Calculated properties

RPBE//r2SCAN+rVV10 gives the etch step (*O)3SiF + CF2(g) → (*O)2SiF-CF2-*O (CF2 inserting into the Si-O back bond) on amorphous SiO2 with a surface OH concentration of 4.1 × 10¹⁴ cm⁻² (initial bond lengths at the reacting Si: Si–F 1.58, Si–O 1.60, 1.61 and 1.63 Å, cleaved bond 1.60 Å, 1.45 nm² supercell) (remark: r2SCAN+rVV10 missed its lab check on barriers; one patch of a glass that a learned potential made; one site of one small amorphous model; the reference surface relaxed to a lower form; the surface is metastable, as it has a lower form) a forward barrier from the adsorbed state of 0.70 eV, a transition-state energy relative to the separated reactants of 0.91 eV, a reverse barrier of 0.88 eV and an overall Ea (max. rise from any state to a later state) of 0.91 eV.